We ran HSE06+BSE on In₂Ge₂O₅ (P-3m1, No. 164) and found that its median energy of the optical transitions is 4.446 eV.

We ran DFT (PBEsol) on Y₆WO₁₂ (R-3, No. 148) (at a pressure of 4 GPa) and found that its median energy of the optical transitions is 8.443 eV.

We ran DD-PBE0 on CO2 (R-3m) (remark: doubtful: the result may have an error that comes from the set-up or the analysis) and found that its median energy of the optical transitions is 15.59 eV.

When LiTcO₄ (Cmcm, No. 63) (fixed LiMnO₄ cell) is calculated with DFT (PBEsol), the median energy of the optical transitions is 6.219 eV.

We ran TM on Ga₂AlB₂N₅ (Imm2, No. 44) and found that its median energy of the optical transitions is 8.951 eV.

When Ag₆Si₂O₇ (P2/c, No. 13) (-1.5% uniaxial strain parallel to [010]) is calculated with r2SCAN meta-GGA, the median energy of the optical transitions is 5.886 eV, the energy relative to the unstrained cell is 0.640 meV/atom and the uniaxial stress, positive in tension is -0.953 GPa.

When AgHg2InS4 (Cm) is calculated with r2SCAN+D4, the median energy of the optical transitions is 4.008 eV.

We ran DFT (PBEsol) on Cs₅AuO₂Te (P4/mmm, No. 123) (-0.75% uniaxial strain parallel to [001]) and found that its median energy of the optical transitions is 5.451 eV, its energy relative to the unstrained cell is 0.295 meV/atom and its uniaxial stress, positive in tension is -0.311 GPa.

We ran DFT (PBEsol) on normal spinel MgAl₂O₄ (-0.75% uniaxial strain parallel to [111]) and found that its median energy of the optical transitions is 12.53 eV, its energy relative to the unstrained cell is 0.642 meV/atom and its uniaxial stress, positive in tension is -2.582 GPa.

We ran r2SCAN meta-GGA on Ir₈Te₅S₇ (P1, No. 1) and found that its median energy of the optical transitions is 2.423 eV.

When TaReTe₄ (Pmmn, No. 59) is calculated with TASK, the median energy of the optical transitions is 3.564 eV.

We ran HSE06+BSE on NaCl-type MgTe (+1% strain along [001], no Poisson relaxation) and found that its median energy of the optical transitions is 4.237 eV.

When NaGaTe₂ (P-4m2, No. 115) (under biaxial strain of +1% in the (001) plane, other dimensions fixed) is calculated with r2SCAN meta-GGA, the median energy of the optical transitions is 4.559 eV, the energy relative to the unstrained cell is 1.305 meV/atom and the mean in-plane stress, positive in tension is 0.659 GPa.

We ran DFT (PBEsol) on MgCd₂Zn₂O₅ (C222₁, No. 20) and found that its median energy of the optical transitions is 4.318 eV and its energy relative to the I-4m2 order is -3.765 meV/atom.

We ran HSE06+BSE on CaBi₂HfO₆ (R3, No. 146) (at a pressure of 8 GPa) and found that its median energy of the optical transitions is 6.344 eV.

When CdGeP₂ chalcopyrite is calculated with HLE17, the median energy of the optical transitions is 4.261 eV.

When AgNaIn₂Te₄ (I-42m, No. 121) (fixed AgCuIn₂Te₄ cell) is calculated with DFT (PBEsol), the median energy of the optical transitions is 3.712 eV.

When CaZrO₃ (P4/mbm, No. 127) is calculated with TASK, the median energy of the optical transitions is 9.912 eV.

We ran HSE06+BSE on thortveitite-type Mg₂As₂O₇ and found that its median energy of the optical transitions is 10.19 eV.

When InGa₄AlN₆ (P3, No. 143) (-1% uniaxial strain parallel to [0001]) is calculated with r2SCAN meta-GGA, the median energy of the optical transitions is 7.988 eV, the energy relative to the unstrained cell is 1.384 meV/atom and the uniaxial stress, positive in tension is -3.191 GPa.

When Sc₄P₂SbAsO₁₆ (Immm, No. 71) (-2.4% uniaxial strain parallel to [010]) is calculated with r2SCAN meta-GGA, the median energy of the optical transitions is 9.402 eV, the energy relative to the unstrained cell is 7.672 meV/atom and the uniaxial stress, positive in tension is -9.784 GPa.

When GaAl₄N₂P₃ (I-4m2, No. 119) is calculated with r2SCAN meta-GGA, the median energy of the optical transitions is 5.610 eV.

We ran r2SCAN meta-GGA on HfV₂WO₁₀ (P4, No. 75) (at a pressure of 5 GPa) and found that its median energy of the optical transitions is 5.769 eV.

We ran DFT (PBEsol) on Ca4HfPtO8 (P2/m) (-3% biaxial strain in the (010) plane) and found that its median energy of the optical transitions is 7.539 eV, its energy relative to the unstrained cell is 20.76 meV/atom and its mean in-plane stress, positive in tension is -8.738 GPa.

We ran DFT (PBEsol) on V₂WO₈ (P1, No. 1) and found that its median energy of the optical transitions is 4.833 eV.

We ran HSE06+BSE on InGaSe2 (P42/m) and found that its median energy of the optical transitions is 3.887 eV.

We ran DFT (PBEsol) on SrVSbO₆ (P-1, No. 2) (P-1 ordering, 33% unlike pairs) and found that its median energy of the optical transitions is 6.548 eV and its energy relative to the Cm order is -42.90 meV/atom.

We ran DFT (PBEsol) on Sc₃AsS₃ (Cm, No. 8) and found that its median energy of the optical transitions is 4.315 eV.

We ran DFT (PBEsol) on K₂NaYCl₆ (R-3, No. 148) (-3% (0001) biaxial strain) and found that its median energy of the optical transitions is 9.259 eV, its energy relative to the unstrained cell is 6.674 meV/atom and its mean in-plane stress, positive in tension is -1.069 GPa.

We ran r2SCAN meta-GGA on LiNbCoAl (F-43m, No. 216) (-0.8% uniaxial strain parallel to [110]) and found that its median energy of the optical transitions is 2.337 eV, its energy relative to the unstrained cell is 0.577 meV/atom and its uniaxial stress, positive in tension is -2.081 GPa.

We ran r2SCAN0 on Cu2InBSe4 (Aem2) and found that its median energy of the optical transitions is 6.103 eV.

When Lu2Pb2O7 (Fd-3m) (on the lattice of Lu2Ru2O7) is calculated with r2SCAN meta-GGA, the median energy of the optical transitions is 8.644 eV.